Calculated properties

[DFT (PBEsol)] TaSiC2 [No. 187]: bulk modulus K = 217 GPa
[PET-OMAD-S (machine-learned potential)] scheelite-type barium tungstate [No. 88]: bulk modulus K = 60 GPa [lab value: bulk modulus = 57 GPa]